Simulation summary

With r2SCAN+rVV10, we obtain for SnSiSe$_3$ (P2$_1$/c) a field gradient Vzz (Sn) of -12.4 ×10²¹ V/m², a field gradient's asymmetry (Sn) of 0.07, a field gradient Vzz (Si) of 1.15 ×10²¹ V/m² and a field gradient's asymmetry (Si) of 0.81.

Calculations on SrLaAgTe$_3$ (P2$_1$/m) with r2SCAN + SOC yield a valence spin splitting of 0.00 meV, a valence spin splitting coefficient α of 0.00 eV Å, a conduction spin splitting of 0.00 meV and a conduction spin splitting coefficient α of 0.00 eV Å.

Calculations on Li4CaB10O16(OH)4 (Pnc2) with DFT-r2SCAN yield an electron mass (along c) of 0.77 m_e, an electron mass (along a) of 0.80 m_e and an electron mass (along b) of 0.93 m_e.

Calculations on Pd$_2$AuSn$_2$ (P3m1) with DFT-r2SCAN yield a states at the Fermi level of 0.33 per eV per atom.

With DFT-r2SCAN, we obtain for CuZrSnS$_4$ (Imma) an elastic constant (C11) of 119 GPa, an elastic constant (C12) of 38.9 GPa, an elastic constant (C13) of 45.7 GPa, an elastic constant (C22) of 116 GPa, an elastic constant (C23) of 65.9 GPa and an elastic constant (C33) of 120 GPa.

Calculations on C$_{28}$H$_{34}$CuN$_4$O$_6$ (P$\bar{1}$) with r2SCAN+rVV10 yield a nearest neighbours (N–Cu) of 1.97 Å.

Calculations on Hf$_2$As$_2$TeS (Imm2) with DFT-r2SCAN yield an energy of formation of -1.03 eV per atom.

With DFT-r2SCAN, we obtain for Ho$_5$Co$_2$Bi (I4/mcm) a mean Bader charge (Ho) of 1.15 e, a mean Bader charge (Co) of -1.93 e and a mean Bader charge (Bi) of -1.89 e.